According to vdW-DF3-opt1, BaRu2GeAs [I4mm] has a density of states N(E) averaged over approximately EF ± 0.2 eV of 0.458 states/eV per atom.
According to MN15-L, Cu4ZnSn [F-43m] has a density of states N(E) averaged over approximately EF ± 0.2 eV of 0.196 states/eV per atom.
According to HSE, MgTiZn6 [P4/mmm] has a density of states N(E) averaged over approximately EF ± 0.2 eV of 0.450 states/eV per atom.
At the HISS level, Ca2RhPdGa [Imm2] shows a density of states N(E) averaged over approximately EF ± 0.2 eV of 0.319 states/eV per atom.